hexagonal BaMg7Cd2 [No. 191] | r²SCAN | atomic volume: 26 Å^3/atom
K2Ta3Se9 [Cm], no spin | r²SCAN | atomic volume: 31 Å^3/atom
rhombohedral Cs4SrSn3Se9 [No. 146] | r²SCAN | shear modulus: 10 GPa | elastic modulus (E): 25 GPa
PtS2O7 [Pnc2] | HSE | calculated direct band gap: 3.63 eV
elpasolite Cs2NaScCl6 | r2SCAN+rVV10 | crystallographic density D_x: 3.22 g cm⁻³ | E_hull (compound itself excluded from the hull): -29 meV/atom | crystal binding energy relative to isolated atoms: 3.96 eV per atom
monoclinic CuCo2F9 [No. 5] | r2SCAN+U | net magnetization: 0.0 Bohr magnetons per atom
tetragonal MgZnS2 [No. 122] | HSE | calculated direct band gap: 3.95 eV
monoclinic FeCl4 [No. 10] | r2SCAN+rVV10 | calculated direct band gap: 0.35 eV
cubic Na(BH4)2 [No. 225] | r²SCAN | atomic volume: 8 Å^3/atom
2H-LiTaS2 [P63/mmc] | r²SCAN | electronic dielectric permittivity ε_el (r2SCAN meta-GGA): 10.90
monoclinic Na5VO4F2 [No. 4] | r²SCAN | electronic dielectric permittivity ε_el (r2SCAN meta-GGA): 2.39
monoclinic NaH2AsO4·H2O [No. 11] | r2SCAN+rVV10 | calculated direct band gap: 4.84 eV
SrSi(PO4)2 [C2/m] | r²SCAN | atomic volume: 12 Å^3/atom
trigonal Li2ThF6 [No. 150] | PBE0 | net magnetization: 0.0 Bohr magnetons per atom
tetragonal Sc4Rh7Si6 [No. 139] | r²SCAN | atomic volume: 16 Å^3/atom
monoclinic Sb2SeS2 [No. 8] | r2SCAN+rVV10 | net magnetization: 0.0 Bohr magnetons per atom
orthorhombic Tl2Cd2Te3 [No. 44] | r2SCAN+rVV10 | crystallographic density D_x: 7.35 g cm⁻³ | E_hull (compound itself excluded from the hull): 12 meV/atom | crystal binding energy relative to isolated atoms: 2.55 eV per atom
rhombohedral K2Au3Si2 [No. 166] | r²SCAN | atomic volume: 26 Å^3/atom
LuBiWO6 [Cc] | HSE | calculated E_gap: 3.9 eV
Nb3Si [Cmcm], compare: mixture | BEEF-vdW against the same mixture | E(compound) − E(competing-phase mixture) in BEEF-vdW: 54 meV/atom
monoclinic LuTaO4 [No. 4] | G₀W₀@r2SCAN | lowest direct QP gap from one-shot GW starting from r2SCAN: 5.65 eV | E_g,dir − E_g (G0W0 on r2SCAN): 0.12 eV
Mg5Mn2Sn2Te3 [I4/mmm] | r²SCAN | largest atomic magnetic moment: 3.85 Bohr magnetons | saturation magnetisation μ_0M_s: 0.00 T | absolute value of the spin polarization at E_F: 0.0 % | energetic preference for ferromagnetism over the lowest-lying alternative ordering: -45 meV per magnetic atom
rhombohedral CsTeClF6 [No. 160] | HSE | calculated E_gap: 1.6 eV
orthorhombic Cs2MoRe2As3 [No. 38] | GGA-PBE | atomic volume: 28 Å^3/atom